DFT results

formula	symmetry	system	functional	remark	result
Hf2ZrSnO8	P1	-	DFT-PBEsol	doubtful	directionally averaged hole effective mass (harmonic mean) 2.514 m_0
Cd2ZnSeTe2	Imm2	-	DFT-r2SCAN	-	directionally averaged hole effective mass (harmonic mean) 0.216 m_0
ordered Hf₀.₅Zr₀.₅I₄	#3	-	DFT-PBE	-	directionally averaged hole effective mass (harmonic mean) 0.665 m_0
GaIn₅Se₅S	#8	isolated sheet, 2L	PBE+D3(BJ)	-	directionally averaged hole effective mass (harmonic mean) 2.358 m_0
In₂Ga₃BAl₂P₈	#6	-	DFT-r2SCAN	-	directionally averaged hole effective mass (harmonic mean) 0.268 m_0; mixing enthalpy with respect to Amm2 InGa₂AlP₄ and Amm2 InB₂AlP₄ 21.27 meV/atom
SnGeSSe	Pm	sheet, 1 layer	DFT (LDA)	-	directionally averaged hole effective mass (harmonic mean) 0.340 m_0
La₂Zr₂O₇ (lanthanum zirconate)	#227	-	DFT-r2SCAN	doubtful	directionally averaged hole effective mass (harmonic mean) 0.829 m_0
Pb₂GeSi₃C₆	#157	-	DFT-PBEsol	-	directionally averaged hole effective mass (harmonic mean) 0.427 m_0; G_VRH 117.7 GPa; Hill-averaged Young's modulus 285.5 GPa; highest Γ-point phonon frequency of the simulation cell 810.5 cm⁻¹; mixing enthalpy with respect to P3m1 GeSiC₂ and P3m1 PbSiC₂ -5.270 meV/atom; Poisson's ratio νH in the Hill approximation 0.213
InGaS3	Cm	-	DFT-PBE	-	directionally averaged hole effective mass (harmonic mean) 1.116 m_0
Ga₂InPAs₂	#119	-	DFT-PBE	-	directionally averaged hole effective mass (harmonic mean) 0.075 m_0
NbTaLiNaO₆	#146	-	DFT-PBEsol	doubtful	directionally averaged hole effective mass (harmonic mean) 2.314 m_0
ordered AlSe₀.₅S₀.₅	#186	isolated sheet, 3L	PBE+D3(BJ)	-	directionally averaged hole effective mass (harmonic mean) 4.741 m_0
ordered W₀.₅Mo₀.₅Se₂	#51	isolated sheet, 1 layer thick	r²SCAN+rVV10	-	directionally averaged hole effective mass (harmonic mean) 0.506 m_0
LaYAl2O6	R32	-	DFT-PBE	doubtful	directionally averaged hole effective mass (harmonic mean) 1.014 m_0
Sn₂ZrGeO₈	#82	-	DFT (LDA)	-	directionally averaged hole effective mass (harmonic mean) 2.801 m_0
ordered TlCl₀.₅Br₀.₅	#166	-	DFT-PBE	doubtful	directionally averaged hole effective mass (harmonic mean) 0.382 m_0
Ge2HfSiN4O2	P1	-	DFT-PBE	doubtful	directionally averaged hole effective mass (harmonic mean) 4.371 m_0
ordered Sn₀.₅Si₀.₅O₂	#20	-	DFT-PBE	-	directionally averaged hole effective mass (harmonic mean) 4.204 m_0; G_VRH 17.37 GPa; Hill-averaged Young's modulus 36.13 GPa; highest Γ-point phonon frequency of the simulation cell 1022 cm⁻¹
Hf₂SrBaO₆	#225	-	DFT-PBEsol	doubtful	directionally averaged hole effective mass (harmonic mean) 1.211 m_0
SnZrBa₂O₆	#225	-	DFT (LDA)	doubtful	directionally averaged hole effective mass (harmonic mean) 1.171 m_0
InBr (indium(I) bromide)	#63	-	DFT (LDA)	-	directionally averaged hole effective mass (harmonic mean) 0.213 m_0
ZnHg₂Te₃	#44	-	DFT-r2SCAN	doubtful: the gap is so narrow that the bands may be inverted	directionally averaged hole effective mass (harmonic mean) 0.054 m_0
ordered Al₀.₅Ga₀.₅Cl₃	#5	-	r²SCAN+rVV10	-	directionally averaged hole effective mass (harmonic mean) 1.677 m_0
TiZr₂Si₃O₁₂	#3	-	DFT-PBEsol	doubtful	directionally averaged hole effective mass (harmonic mean) 2.203 m_0